Simulation summary

At the SevenNet-0 (machine-learned potential) level, YV2Ga2 (I4/mmm) (remark: without LO-TO splitting) shows a highest zone-center phonon frequency of 264 cm-1. According to PBEsol, ordered Ba0.5Sr0.5Te (R-3m) (+3% uniaxial strain along [11-20]) (remark: without LO-TO splitting) has a highest zone-center phonon frequency of 131 cm-1. According to r2SCAN, ordered Si0.5Ge0.25Sn0.25 (Cm) (-1.5% uniaxial strain along [010]) (remark: without LO-TO splitting) has a highest zone-center phonon frequency of 440 cm-1. At the PET-OMAD-S (machine-learned potential) level, Nb7Au (P4/mmm) (remark: without LO-TO splitting) shows a highest zone-center phonon frequency of 220 cm-1.